Computed values

compound, symmetry, system, method, remark, result, experimental value
GaInRb2As2H2, P3m1, "superlattice, 2/2 stacking", PET-OMAD-S (machine-learned potential), -, ΔE_f -0.35 eV per atom, -
SnBa6GeO2, Pmma, "superlattice, 2/2 stacking", DFT-r2SCAN, -, ρ_calc 5.468 g/cc; average nearest-neighbor distance 2.921 Å; a-axis lattice constant 7.668 Å; cell length b 5.419 Å; c-axis lattice parameter 15.31 Å; average nearest-neighbor distance around Sn (CN = 12) 3.855 Å, -
ZrRb2I3Br3, R-3m, "superlattice, 2/2 stacking", DFT-HSE06, -, ρ_calc 3.916 g/cc; average nearest-neighbor distance 2.991 Å; a-axis lattice constant 8.141 Å; c-axis lattice parameter 39.12 Å; mean nearest-neighbour (NN) separation for iodine 2.875 Å; mean nearest-neighbour (NN) separation for bromine 2.609 Å, -
WTiSi2O8, Imm2, "superlattice, 1/1 stacking", rSCAN, doubtful: it includes the strain energy of another functional's geometry, ΔE_f -2.68 eV per atom, -
Ru2Mn2ScLuSi2Ge2, C222, "superlattice, 1/1 stacking", DFT-HSE06, -, net spin moment 0.60 μB per atom, -
Mo6MgCd, Pm-3, 1 + 1 superlattice, DFT-r2SCAN, -, V/N 16.0 Å3/atom, -
AlFe2Ti, P4/mmm, -, DFT (LDA), -, density of states N(E) averaged over approximately E_F ± 0.4 eV 1.244 states/eV per atom; largest atomic spin magnetic moment 0.000 μB, -
PdTeSe, P-3m1, "superlattice, 4/4 stacking", mBEEF, -, density of states N(E) averaged over approximately E_F ± 0.4 eV 0.414 states/eV per atom, -
In3AgSbAsSe2, Pmm2, "superlattice, 3/3 stacking", DFT-r2SCAN, -, average nearest-neighbor distance around As (CN = 4) 2.655 Å, -
Li2Ni3Cu3, R-3m, "superlattice, 2/2 stacking", DFT-r2SCAN, -, ΔE_f 0.04 eV per atom, -
Zr2TeSe, Pmc21, -, optB86b-vdW, -, density of states N(E) averaged over approximately E_F ± 0.4 eV 0.454 states/eV per atom, -
AuAgTi2, Pmm2, "superlattice, 1/1 stacking", LDA (VWN), -, density of states N(E) averaged over approximately E_F ± 0.4 eV 1.309 states/eV per atom; spin polarisation near the Fermi level 1.99 %, -
Mg2C, Fm-3m, -, SevenNet-l3i5 (machine-learned potential), -, arithmetic mean of the Voigt and Reuss shear moduli 81.13 GPa; polycrystalline Young's modulus (Hill) 193.6 GPa; elastic constant C11 269.1 GPa; elastic constant C12 23.27 GPa; elastic constant C44 61.07 GPa; Poisson's ratio (Voigt–Reuss–Hill average) 0.193, -
ZnMgC, R-3m, "superlattice, 2/2 stacking", DFT-PBEsol, -, V/N 12.2 Å3/atom, -
AlMgZn2Y4, P4/mmm, "superlattice, 1/1 stacking", PBEsol+SOC, -, density of states N(E) averaged over approximately E_F ± 0.4 eV 0.795 states/eV per atom, -
TiZrNb2Si4, Pm, -, SevenNet-0 (machine-learned potential), -, Debye temperature from elastic constants 420.2 K, -
ZnHgAs2P2, C2, 1 + 1 superlattice, DFT-HSE06, doubtful: it includes the strain energy of another functional's geometry, ΔE_f -0.07 eV per atom, -
Pt3Zr2Hf, Immm, -, DFT-r2SCAN, -, ρ_calc 13.83 g/cc; average nearest-neighbor distance 2.741 Å; a-axis lattice constant 3.615 Å; cell length b 4.222 Å; c-axis lattice parameter 14.88 Å; average nearest-neighbor distance around Pt (CN = 11) 2.971 Å, -
Co2Nb, Fd-3m, -, DFT-PBEsol, -, ρ_calc 9.581 g/cc; average nearest-neighbor distance 2.481 Å; a-axis lattice constant 6.636 Å; average nearest-neighbor distance around Nb (CN = 16) 2.782 Å, a = 6.777 Å (MgCu2 type)
Hf2C, P-3m1, -, DFT-HSE06, -, computed bandgap 0.00 eV, -
Ca2Mg2TaNbN6, C2, 1 + 1 superlattice, DFT-r2SCAN, -, ΔE_f -1.32 eV per atom, -
Ni2CoFe, P4/mmm, -, RPA@PBEsol, doubtful: it includes the strain energy of another functional's geometry, ΔE_f -0.07 eV per atom, -
Mg2Ga2S5, -, sheet, HISS, -, ionisation energy 6.48 eV, -
PtNiGe4, P2/m, "superlattice, 1/1 stacking", SevenNet-0 (machine-learned potential), -, arithmetic mean of the Voigt and Reuss shear moduli 22.09 GPa; polycrystalline Young's modulus (Hill) 62.11 GPa; highest Γ-point phonon frequency of the simulation cell 245.9 cm-1; Poisson's ratio (Voigt–Reuss–Hill average) 0.405; polycrystalline longitudinal elastic wave velocity v_l 3.975 km s⁻¹; polycrystalline shear wave velocity 1.585 km s⁻¹, -
Cu2Gd, Imma, -, MS-PBEl, -, density of states N(E) averaged over approximately E_F ± 0.4 eV 0.638 states/eV per atom; spin polarisation near the Fermi level 7.18 %; largest atomic spin magnetic moment 6.952 μB, -
HfZrTi2Ir2, Pmma, 2 + 2 superlattice, DFT-PBEsol, -, density of states N(E) averaged over approximately E_F ± 0.4 eV 0.775 states/eV per atom, -
tetragonal CaSi2, -, -, DFT-r2SCAN, -, ΔE_f -0.41 eV per atom, "CaSi2 (R-3m): formation enthalpy -151.04 kJ/mol, or -0.52181 eV/atom"
NaPoSe2, I4_1/amd, -, DFT-HSE06, -, density of states N(E) averaged over approximately E_F ± 0.4 eV 0.177 states/eV per atom, -
ZnMgSbN3, Cm, "superlattice, 1/1 stacking", PET-OMat-S (machine-learned potential), -, arithmetic mean of the Voigt and Reuss shear moduli 61.38 GPa; polycrystalline Young's modulus (Hill) 156.7 GPa; highest Γ-point phonon frequency of the simulation cell 705.0 cm-1; Poisson's ratio (Voigt–Reuss–Hill average) 0.276; polycrystalline longitudinal elastic wave velocity v_l 6.219 km s⁻¹; polycrystalline shear wave velocity 3.458 km s⁻¹, -
CuAlBr4, I-4, -, DFT-HSE06, -, ρ_calc 3.547 g/cc; average nearest-neighbor distance 2.345 Å; a-axis lattice constant 6.039 Å; c-axis lattice parameter 10.53 Å; average nearest-neighbor distance around Al (CN = 4) 2.317 Å, -
RuPdBaSiGe, C222, "superlattice, 1/1 stacking", rSCAN, -, ΔE_f -0.65 eV per atom, -
MoCrP2, P-6m2, "superlattice, 2/2 stacking", DFT-r2SCAN, -, V/N 13.3 Å3/atom, -